At the r²SCAN+U level, orthorhombic MoScO$_{4}$ [Pbcn] shows a site-averaged Mo spin moment (incl. induced contributions) of 1 Bohr magnetons.
At the r2SCAN meta-GGA level, Ba3Pd8Pt [R-3m] shows an ε″ (interband, 3 eV) of 13 and an ε″ (interband, 5 eV) of 6.4.
According to HSE06 hybrid DFT, AlSCl [C2/m] has a computed energy band gap of 4.89 eV.
At the r²SCAN+rVV10 level, hexagonal MoMnSe$_{4}$ [P$\bar{6}$m2] shows an electron effective mass of 1.80 m₀.